orthorhombic Sr2ZnAl (space group Amm2) by DFT (r2SCAN) → mean net atomic charge of Sr from Bader analysis 1.25 e, mean net atomic charge of Zn from Bader analysis -1.71 e, mean net atomic charge of Al from Bader analysis -0.80 e
monoclinic Rb3AuTe (space group P21/m) by r2SCAN+rVV10 → mean net atomic charge of Rb from Bader analysis 0.75 e, mean net atomic charge of Au from Bader analysis -0.77 e, mean net atomic charge of Te from Bader analysis -1.48 e
trigonal UCu2As2 (space group P-3m1) by DFT (r2SCAN) → mean net atomic charge of U from Bader analysis 1.65 e, mean net atomic charge of Cu from Bader analysis 0.21 e, mean net atomic charge of As from Bader analysis -1.03 e
monoclinic C18H22N2O6 (space group C2) by r2SCAN+rVV10 → mean net atomic charge of C from Bader analysis 0.46 e, mean net atomic charge of H from Bader analysis 0.06 e, mean net atomic charge of O from Bader analysis -1.20 e, mean net atomic charge of N from Bader analysis -1.24 e
trigonal Ti4Sn2CO (space group P-3m1) by DFT (r2SCAN) → mean net atomic charge of Ti from Bader analysis 1.37 e, mean net atomic charge of Sn from Bader analysis -0.92 e, mean net atomic charge of C from Bader analysis -2.12 e, mean net atomic charge of O from Bader analysis -1.54 e
cubic Ag3InTiS4 (space group P-43m) by r2SCAN+rVV10 → mean net atomic charge of Ag from Bader analysis 0.38 e, mean net atomic charge of In from Bader analysis 0.78 e, mean net atomic charge of Ti from Bader analysis 1.70 e, mean net atomic charge of S from Bader analysis -0.91 e
hexagonal CaRh3ZnGa (space group P-6m2) by DFT (r2SCAN) → mean net atomic charge of Ca from Bader analysis 1.45 e, mean net atomic charge of Rh from Bader analysis -0.68 e, mean net atomic charge of Zn from Bader analysis 0.23 e, mean net atomic charge of Ga from Bader analysis 0.37 e
tetragonal La2PtO4 (space group I4/mmm) by DFT (r2SCAN) → mean net atomic charge of La from Bader analysis 2.11 e, mean net atomic charge of Pt from Bader analysis 0.82 e, mean net atomic charge of O from Bader analysis -1.26 e